{"formula": "Cs3RbTe", "sg": "Pm-3m", "xc": "PBE", "net magnetic moment μ [μB per atom]": 0.00}
{"formula": "cubic Br4Pt", "sg": "I-43m, #217", "xc": "r²SCAN+rVV10", "mean atomic volume [Å³/atom]": 27.6}